DFT results

crystal & symmetry & case & method & ¹⁴N Fermi contact hyperfine constant [MHz] & ¹⁴N anisotropic hyperfine constant b (A∥ = a + 2b) [MHz] & ¹⁴N NQCC [MHz] & nuclear quadrupole coupling asymmetry η & net spin within the atom's Voronoi cell [electrons] & net s-electron spin within the atom's projector augmented-wave sphere [electrons] \\
\hline
beta-Si3N4 & P63/m & Y on Si's site, charge +1, spin 1, about Cs symmetry, nucleus: N with 3 Si at 1.73 to 1.75 Å, 2.59 Å from the atom with the most spin & HSE06 & 6.01 & 3.17 & -1.79 & 0.02 & 0.111 & 0.006 \\